Within DFT (r2SCAN), orthorhombic In2CuBa (Cmcm) is found to have a dip position in the reflection spectrum of 580 nm and a reflectivity at the dip wavelength of 48 %.
tetragonal IrNi2Hf2 (P4/mbm) was studied in DFT (r2SCAN), where its dip position in the reflection spectrum equals 440 nm and its reflectivity at the dip wavelength equals 44 %.
Nb2SeS3 (P3m1) was studied in r²SCAN+rVV10, where its dip position in the reflection spectrum equals 580 nm and its reflectivity at the dip wavelength equals 31 %.
Within DFT (r2SCAN), hexagonal In3Ir2NiMg3 (P-62m) is found to have a dip position in the reflection spectrum of 440 nm and a reflectivity at the dip wavelength of 46 %.
Within DFT (r2SCAN), orthorhombic ReEr2C2 (Pnma) is found to have a dip position in the reflection spectrum of 480 nm and a reflectivity at the dip wavelength of 40 %.
Within DFT (r2SCAN), orthorhombic IrFe5 (Cmmm) is found to have a dip position in the reflection spectrum of 400 nm and a reflectivity at the dip wavelength of 49 %.
Within DFT (r2SCAN), cubic Pd3BBi (Pm-3m) is found to have a dip position in the reflection spectrum of 670 nm and a reflectivity at the dip wavelength of 38 %.
LaMg10Ag2 (Fmmm) was studied in DFT (r2SCAN), where its dip position in the reflection spectrum equals 480 nm and its reflectivity at the dip wavelength equals 67 %.
Y2MgCo2 (P4/mbm) was studied in DFT (r2SCAN), where its dip position in the reflection spectrum equals 600 nm and its reflectivity at the dip wavelength equals 55 %.
orthorhombic Sn4Ga4Ba3 (Immm) was studied in DFT (r2SCAN), where its dip position in the reflection spectrum equals 660 nm and its reflectivity at the dip wavelength equals 48 %.
Within r²SCAN+rVV10, tetragonal GaGe2Bi (I-42d) is found to have a dip position in the reflection spectrum of 560 nm and a reflectivity at the dip wavelength of 41 %.
orthorhombic PtPdZr2 (Amm2) was studied in DFT (r2SCAN), where its dip position in the reflection spectrum equals 400 nm and its reflectivity at the dip wavelength equals 41 %.
Within r²SCAN+rVV10, cubic Bi12Rh4Sr (Im-3) is found to have a dip position in the reflection spectrum of 390 nm and a reflectivity at the dip wavelength of 53 %.
tetragonal AgRh3Hf8 (P4/mmm) was studied in DFT (r2SCAN), where its dip position in the reflection spectrum equals 670 nm and its reflectivity at the dip wavelength equals 50 %.
Within DFT (r2SCAN), orthorhombic SnRhAuSe3 (Cmcm) is found to have a dip position in the reflection spectrum of 500 nm and a reflectivity at the dip wavelength of 40 %.
Within DFT (r2SCAN), cubic Be26ULa (F432) is found to have a dip position in the reflection spectrum of 520 nm and a reflectivity at the dip wavelength of 45 %.
tetragonal Cu3PdSc4 (P4/mmm) was studied in DFT (r2SCAN), where its dip position in the reflection spectrum equals 470 nm and its reflectivity at the dip wavelength equals 26 %.
tetragonal Sc2Sb (P4/nmm) was studied in DFT (r2SCAN), where its dip position in the reflection spectrum equals 550 nm and its reflectivity at the dip wavelength equals 33 %.
Within DFT (r2SCAN), hexagonal Ru3GdB2 (P6/mmm) is found to have a dip position in the reflection spectrum of 540 nm and a reflectivity at the dip wavelength of 42 %.
cubic Pd12La4Si (Im-3m) was studied in DFT (r2SCAN), where its dip position in the reflection spectrum equals 670 nm and its reflectivity at the dip wavelength equals 42 %.
Within r²SCAN+rVV10, monoclinic Pd2NiSe6 (C2/m) is found to have a dip position in the reflection spectrum of 700 nm and a reflectivity at the dip wavelength of 52 %.
Within DFT (r2SCAN), orthorhombic CuTi4C2 (Cmcm) is found to have a dip position in the reflection spectrum of 570 nm and a reflectivity at the dip wavelength of 41 %.
Within DFT (r2SCAN), Ba2ZnIn2 (C2/m) is found to have a dip position in the reflection spectrum of 600 nm and a reflectivity at the dip wavelength of 48 %.
monoclinic CuSeS (P2/m) was studied in DFT (r2SCAN), where its dip position in the reflection spectrum equals 580 nm and its reflectivity at the dip wavelength equals 17 %.